Calculated properties

Formula, Symmetry, measured, Method, Remark, Total magnetic moment per atom [μB per atom]
Li3In17N18, #8, -, r2SCANh, -, 0.00
CaYNi4Si4, #123, -, r²SCAN, -, 0.00
NaBiMg2ZnTe5, R3m, -, rev-vdW-DF2, -, 0.00
Sr8Ca7CuO16, P1, -, r²SCAN, the magnetic order is undecided, 0.03
Y3Co7Au2, #51, -, r²SCAN, the magnetic order is undecided, 0.91
Nb4C3, #221, -, r²SCAN, -, 0.00
CaBiZnVO6, #4, -, r²SCAN, -, 0.00
AuSnF9, P-3, -, r2SCAN+rVV10, -, 0.00
La3Pt8Bi, #160, -, r²SCAN, -, 0.00
FeNi3, #139, "FeNi3 (Cu3Au type, Pm-3m): saturation moment per atom 1.2 μB (ordered, approximate)", r²SCAN, -, 1.27
DyRuSi2, Pbcm, -, r²SCAN, 4f moments left out, 0.00
YScS3, Fddd, -, r²SCAN, -, 0.00